Compound & Symmetry & System & Functional & Remark & Result & experimental value \\
\hline
rhombohedral C4 P1 V4 W1 & R-3m, rhombohedral & - & DFT (PBEsol) & - & energy of formation -0.44 eV/atom & - \\
orthorhombic Mo6 Nb1 Ta5 & Immm, orthorhombic & - & r2SCAN meta-GGA & - & longest distance from Mo to its first shell of neighbours 2.793 Å & - \\
orthorhombic Al1 Co1 Si1 & Pnma, orthorhombic & - & PET-OMat-S (machine-learned potential) & without LO-TO splitting & top optical phonon 430 cm-1 & - \\
C3H6MoN2O6 & P21/m & at 3 GPa & evGW0@r2SCAN & - & calculated band gap 5.86 eV & - \\
Mo3Cr2 & P4/mmm & -1.2% uniaxial strain along [001] & OFR2 & - & density of states within about 0.2 eV of the Fermi level 0.593 states/eV per atom; energy relative to the unstrained cell 2.537 meV/atom; uniaxial stress, positive in tension -4.943 GPa & - \\
2H-tungsten(IV) selenide & - & sheared by +3.38% between the [11-20] and [1-100] axes & HSE06 hybrid DFT & - & calculated band gap 1.51 eV & unstrained WSe2 (P63/mmc): band gap = 1.22 eV (indirect) \\
hexagonal Ba3 C3 N3 Rh1 & P63/m, hexagonal & +1.6% [11-20] uniaxial strain, lateral dimensions fixed & DFT (PBEsol) & - & hole mass (harmonic mean over directions) 1.374 m_e; energy relative to the unstrained cell 1.185 meV/atom; uniaxial stress, positive in tension 1.444 GPa & - \\
monoclinic C16H12O2 & P21, monoclinic & - & SevenNet-l3i5+D3(BJ) (machine-learned potential) & - & energy of formation -0.09 eV/atom & - \\
monoclinic Cs2 K1 Mg2 Te4 Tl1 & Cm, monoclinic & sheared by +4.5% between the [100] and [010] axes & revPBE0 & - & calculated smallest direct gap 3.353 eV & - \\
Mg2MoO5 & Cmcm & at 10 GPa & DD-r2SCANH & - & calculated smallest direct gap 4.122 eV & - \\
tetragonal C1 Hf2 Mn2 Si2 & I4/mmm, tetragonal & ferromagnetic order & r2SCAN meta-GGA & doubtful & volume 13.7 Å³/atom & - \\
trigonal Ga2 Ge2 Te5 & P-3m1, trigonal & - & HSE06 hybrid DFT & doubtful: it includes the strain energy of another functional's geometry & energy of formation -0.14 eV/atom & - \\